DFT results

crystal & space group & case & theory & remark & result \\
\hline
Cu5AgSb2 & Amm2, No. 38 & biaxially strained by -2% in the (001) plane & PET-OMat-S (machine-learned potential) & - & ΔE vs. the undeformed cell 3.338 meV atom⁻¹; direction-averaged in-plane stress σ_ip (positive for tension) -1.793 GPa \\
Hf2LaNaO6 & P4/mmm, No. 123 & - & r2SCAN & - & E_f -3.60 eV atom⁻¹ \\
PdTe2 & Pa-3, No. 205 & - & PBE & without LO-TO splitting & highest Γ-point phonon frequency 149 cm-1 \\
Sn2BiKO6 & Amm2, No. 38 & uniaxial strain ε = -2% along [010] & PBE & - & hole effective mass m_h* harmonically averaged over directions 1.614 m_e; ΔE vs. the undeformed cell 3.342 meV atom⁻¹; uniaxial normal stress (compression negative) -3.574 GPa \\